Simulation summary

Br-covered Rh(100) at a coverage of 13.9 Br atoms/nm², starting from the clean surface, reaction 1/2 Br2(g) → Br(surface), 1.15 nm² surface cell by rev-vdW-DF2//r²SCAN+rVV10 (remark: r2SCAN+rVV10 missed its lab check; a rebuilt layer, which a real surface needn't reach; its electronic state is in doubt) => mean energy change of the reaction on going from zero to this coverage -1.24 eV, mean differential reaction energy over the coverage step from 10.5 per nm² to this coverage -0.30 eV
germanium (100)-(2×1) with a single hydrogen on each dimer atom, after 3.1 H per nm² are replaced by bromine, reaction H(surface) + HBr(g) → Br(surface) + H2(g), 1.28 nm² surface cell by rev-vdW-DF2//r²SCAN+rVV10 (remark: r2SCAN+rVV10 missed its lab check on metals) => mean energy change of the reaction on going from zero to this coverage -0.89 eV, mean differential reaction energy over the coverage step from 1.6 per nm² to this coverage -0.86 eV
H-terminated 4H-SiC(000-1) (one H per top C) with 3.1 H per nm² replaced by Cl, reaction H(surface) + 1/2 Cl2(g) → Cl(surface) + 1/2 H2(g), 0.98 nm² surface cell by r²SCAN+rVV10 (remark: this method missed its lab check on metals; on the hexagonally stacked one of this polytype's two terraces) => mean energy change of the reaction on going from zero to this coverage -0.25 eV
initially bare Si(111), with adatoms and rest atoms (2×2), after adsorbing 7.8 Cl per nm², reaction HCl(g) → Cl(surface) + 1/2 H2(g), 1.53 nm² cell by HSE06//r²SCAN+rVV10 (remark: r2SCAN+rVV10 missed its lab check on metals; a rebuilt layer, which a real surface needn't reach) => mean energy change of the reaction on going from zero to this coverage -1.56 eV
Cl-for-NH2 exchanged GaN(10-10) at 6.1 per nm², with one NH2 on each top Ga and one H on each top N before the exchange, reaction NH2(surface) + HCl(g) → Cl(surface) + NH3(g), 0.99 nm² surface cell by rev-vdW-DF2//r²SCAN+rVV10 (remark: not checked against measurements) => mean energy change of the reaction on going from zero to this coverage -0.85 eV, mean differential reaction energy over the coverage step from 4.1 per nm² to this coverage -0.54 eV